Simulation summary

Crystal  Symmetry  System  experiment  Theory  Remark  Result
Al$_{27}$Pd$_{26}$  Pm-3m  -  -  r²SCAN  -  total magnetic moment per atom 0.00 μB/atom
GeHfIr  Pnma  element: Ge  -  r2SCAN, harmonic  -  r2SCAN rms vibrational amplitude of Ge per Cartesian direction at 298 K 0.069 Å
Sr2YSbO6  P21/c  -  -  r²SCAN  -  volumetric mass density 5.69 g/cm³; energy relative to competing phases -72 meV/atom; cohesive energy E$_{c}$ 5.67 eV per atom
Ge$_{2}$O$_{7}$Rb$_{2}$Si$_{2}$  R-3m  -  -  r2SCAN+rVV10  -  enthalpy of formation -2.38 eV per atom
BaSnSbH  R3m  -  -  HSE06  -  total magnetic moment per atom 0.00 μB/atom
MgMn2B4  Immm  -  -  r²SCAN  -  total magnetic moment per atom 0.00 μB/atom
KLiNb$_{2}$O$_{6}$  R3  -  -  r2SCAN+rVV10  -  total magnetic moment per atom 0.00 μB/atom
BrN$_{3}$Pb  Pnma  -  -  r²SCAN  without LO-TO splitting  top zone-centre optical mode 2191 cm⁻¹
F$_{4}$Li$_{8}$O$_{5}$Ta$_{2}$  P2/m  -  -  r2SCAN+rVV10  -  total magnetic moment per atom 0.00 μB/atom
ZrTi2O6  Pbcn  -  density = 4.77 g/cm³ (srilankite)  r²SCAN  -  volumetric mass density 4.95 g/cm³; energy relative to competing phases 0 meV/atom; cohesive energy E$_{c}$ 7.03 eV per atom
SrSnS3  Pnma  -  -  HSE06  -  theoretical minimum direct energy gap 1.92 eV
Ca3TlN  Pm-3m  -  -  phonons alone in r2SCAN, at 300 K  -  electron λ$_{mfp}$ (300 K, r2SCAN) 5.8 nm
PPt$_{3}$Sr  I4mm  -  PPt3Sr (antiperovskite-based tetragonal, P4/nmm): superconducting temperature = 8.4 K  isotropic Eliashberg theory in PBEsol  -  superconducting transition temperature from isotropic Eliashberg theory 4.1 K
H$_{4}$N$_{2}$O$_{2}$  Imm2  -  -  HSE06+D3  -  total magnetic moment per atom 0.00 μB/atom
BeClN$_{3}$  P-6  -  -  r2SCAN+rVV10  -  total magnetic moment per atom 0.00 μB/atom
NO$_{4}$PW  P4mm  -  -  r²SCAN  -  total magnetic moment per atom 0.00 μB/atom
Br$_{4}$PtTl$_{2}$  I4/mmm  -  -  HSE06  -  theoretical electronic band gap 2.18 eV
MoCrB2  I41md  -  -  PBE  -  volumetric mass density 7.47 g/cm³; energy relative to competing phases 31 meV/atom; cohesive energy E$_{c}$ 6.23 eV per atom; electronic density of states at the Fermi level N(E$_{F}$) 0.47 per eV per atom
CuZr$_{3}$  P4/mmm  -  -  phonons alone in r2SCAN, at 300 K  -  electron λ$_{mfp}$ (300 K, r2SCAN) 4.1 nm
IrLu$_{2}$SiTe  P6$_{3}$/mmc  -  -  r²SCAN  -  volumetric mass density 10.25 g/cm³; cohesive energy E$_{c}$ 5.85 eV per atom; electronic density of states at the Fermi level N(E$_{F}$) 0.304 per eV per atom
Br$_{6}$Cs$_{2}$SnV  Fm-3m  -  -  r2SCAN+U+rVV10  -  theoretical minimum direct energy gap 2.54 eV
As$_{2}$Ru$_{2}$Sr  I4/mmm  -  -  isotropic Eliashberg theory in PBEsol  -  superconducting transition temperature from isotropic Eliashberg theory 0.3 K
Ba$_{2}$O$_{6}$PdTi  Fm-3m  -  -  HSE06  -  total magnetic moment per atom 0.00 μB/atom
Ag$_{2}$Li$_{2}$NaPd  P4/mmm  -  -  phonons alone in r2SCAN, at 300 K  -  electron λ$_{mfp}$ (300 K, r2SCAN) 24.0 nm